| Formula | Space group | Theory | Result |
|---|---|---|---|
| TiRhZn | C2/c | HSE | Debye temperature ΘD from the average sound velocity 352.1 K |
| NiAs-type AuSn | - | GGA-PBEsol | lowest zone-centre optic mode frequency (negative when imaginary) 53.33 cm⁻¹ |